PW91 gives 2H-SiC (wurtzite input cell) (remark: doubtful: it includes the strain energy of another functional's geometry) an energy relative to the R3m structure of -638.0 meV/atom.